Computed values

| crystal | case | functional | remark | ΔG(isolated reactants → TS6) at 25 °C with the Si-N bond breaking in TS6 [kJ mol⁻¹] |
|---|---|---|---|---|
| Si–N bond cleavage by aqueous NH<sub>2</sub>O⁻ in the silicon nitride cluster model SiF<sub>3</sub>-NHSiH<sub>3</sub> | 3 further explicit waters, etchant at 1 mol/L, associative path | ωB97M-V/C-PCM//B3LYP-D4 | this method missed its lab check; no saddle was found, so a constrained structure stands in for it | -80.5 |